Simulation summary

* Hf3Rh3Si2Ge (P3), Ga substituting for Si (next to 3 Hf and 6 Rh), 1 in 6: GGA-PBE (remark: doubtful: it includes the strain energy of another functional's geometry) energy of substitution 0.56 eV